Computed values

transition-state theory on HSE06-D3(BJ)//r²SCAN+rVV10 gives the reaction SiH2Cl* → SiH2* + Cl* (decomposition of an adsorbed fragment; the group's Cl moves to a surface Ge atom that is three or more bonds from its site, and its Si atom bonds to a surface Ge atom that is two bonds from its site) at the two atoms of one dimer (Ge-SiH2Cl and Ge-Cl) on otherwise clean germanium(001)-2×1, strained by −1.5% in-plane (cell cross-section 2.48 nm² parallel to the surface) (remark: r2SCAN+rVV10 missed its lab check on barriers; a state with two lone dangling bonds may have a lower, spin-polarized form; the reference surface relaxed to a lower form) a log10 of k in 1/s for the activated step at a temperature of 300 °C of 2.0, a log10 of k in 1/s for the activated step at a temperature of 400 °C of 3.6 and a log10 of k in 1/s for the activated step at a temperature of 500 °C of 4.7.
transition-state theory on rev-vdW-DF2//r²SCAN+rVV10 gives the reaction O-VO(OiPr)2* → O-VHO(OiPr)* + Me2C=O (β-hydride elimination; following O-H* + VO(OiPr)3 → O-VO(OiPr)2* + iPrOH; the grafted V is bonded to one O of the surface) on α-cristobalite SiO2(101) surface with a single-silanol density of 4.9 nm⁻² (cell cross-section 1.63 nm² parallel to the surface) (remark: not checked against measurements; the products lie above the transition state) a log10 of k in 1/s for the activated step at a temperature of 100 °C of -11.9, a log10 of k in 1/s for the activated step at a temperature of 200 °C of -6.6, a log10 of k in 1/s for the activated step at a temperature of 300 °C of -3.2 and a log10 of k in 1/s for the activated step at a temperature of 400 °C of -0.7.
transition-state theory on HSE06-D3(BJ)//r²SCAN+rVV10 with a CCSD(T) cluster correction predicts that the etch step (*Si)(*SiH)2SiF + HF(g) + H2O(g) → (*Si)(*SiH)SiF2 + *SiH2 + H2O(g) (HF breaking the Si-Si chain bond, with H2O as the proton's relay) on Si(110) with a single hydrogen atom chemisorbed on each first-layer silicon atom (computational cell spanning 1.25 nm² in the surface plane) (remark: r2SCAN+rVV10 missed its lab check on barriers; a lower path may exist) has a log base 10 of the per-second reaction rate constant of the adsorbed species at 25 °C of -25.3, a log base 10 of the per-second reaction rate constant of the adsorbed species at 250 °C of -9.7 and a log base 10 of the per-second reaction rate constant of the adsorbed species at 600 °C of -1.4.
transition-state theory on HSE06-D3(BJ)//r²SCAN+rVV10 with a ωB97M-V cluster correction predicts that the reaction N-AlMe(OiPr)* + N2H4 → N-Al(OiPr)(NHNH2)* + CH4 (co-reactant's ligand exchange; following N-H* + AlMe2(OiPr) → N-AlMe(OiPr)* + CH4; the grafted Al is bonded to one N and two NH2 of the surface) on β-Si3N4(0001) functionalized with 6.0 NH2 and 6.0 NH per square nanometer (calculated in a cell of 1.50 square nanometers) (remark: r2SCAN+rVV10 missed its lab check on barriers; a lower path may exist) has a base-10 log of the elementary-step rate constant, in s⁻¹, from the adsorbed initial state at 300 °C of 1.2 and a base-10 log of the elementary-step rate constant, in s⁻¹, from the adsorbed initial state at 400 °C of 3.0.
transition-state theory on rev-vdW-DF2//r²SCAN+rVV10 predicts that the reaction 2 N (adatoms) → N2(g) (desorption of a group V dimer) at two adatoms in neighbouring hollows (bare N and bare N) on clean GaN(0001) with N adatoms, strained by −3.0% in its plane (not counting the cost of moving one adatom there from the 2×2 pattern, 0.99 nm² cell) (remark: not checked against measurements; a spin crossing wasn't calculated; its electronic state is in doubt; the forward barrier counts from a state in which a bond has already changed) has a log10 k (s⁻¹) for barrier crossing starting from an intermediate, 700 °C of -0.7, a log10 k (s⁻¹) for barrier crossing starting from an intermediate, 900 °C of 1.8 and a log10 k (s⁻¹) for barrier crossing starting from an intermediate, 1100 °C of 3.5.
transition-state theory on HSE06-D3(BJ)//r²SCAN+rVV10 predicts that the etch step (*Ge)(*Si)GeCl2 → the surface without it + GeCl2(g) (GeCl2 leaving; once the site has reacted with 1 HCl) on Si0.5Ge0.5(100)-(2×1):Cl (one Cl per dimer atom) (at the Ge that starts bonded to Cl at 2.17, Cl at 2.18, Si at 2.41 and Ge at 2.45 Å, whose 2.41 Å bond breaks, whose 2.45 Å bond breaks, 1.22 nm² cell) (remark: r2SCAN+rVV10 missed its lab check on barriers; includes the strain of a crowded layer; one random arrangement of the alloy; the products lie above the transition state) has a log (base 10) of the elementary rate constant for barrier crossing, in 1/s, at a temperature of 25 °C of -14.3, a log (base 10) of the elementary rate constant for barrier crossing, in 1/s, at a temperature of 250 °C of -2.3 and a log (base 10) of the elementary rate constant for barrier crossing, in 1/s, at a temperature of 600 °C of 4.0.
transition-state theory on RPBE//r²SCAN+rVV10 gives the reaction C2H5* + H* → C2H6(g) (recombinative desorption) at a threefold atom at the trench's edge and the dimer atom that it bears (Ga-C2H5 and As-H) on otherwise adsorbate-free β2(2×4) GaAs(001) (cell cross-section 2.55 nm² parallel to the surface) (remark: r2SCAN+rVV10 missed its lab check on barriers; a higher saddle may lie on the way; the surface rearranged as it relaxed) a log10 of k in 1/s for the activated step at a temperature of 400 °C of 1.5, a log10 of k in 1/s for the activated step at a temperature of 550 °C of 3.6 and a log10 of k in 1/s for the activated step at a temperature of 700 °C of 5.1.
transition-state theory on rev-vdW-DF2//r²SCAN+rVV10 gives the reaction O-Ta(NMe2)4* + H2O → O-Ta(NMe2)3(OH)* + HNMe2 (co-reactant's ligand exchange; following O-H* + Ta(NMe2)5 → O-Ta(NMe2)4* + HNMe2; the grafted Ta is bonded to one O of the surface) on α-Al2O3(0001) bearing 15.3 bridging OH per nm² (hydroxylated) (calculated in a cell of 1.37 square nanometers) (remark: r2SCAN+rVV10 missed its lab check on barriers; a higher saddle may lie on the way) a base-10 log of the elementary-step rate constant, in s⁻¹, from the adsorbed initial state at 300 °C of 6.3 and a base-10 log of the elementary-step rate constant, in s⁻¹, from the adsorbed initial state at 400 °C of 7.1.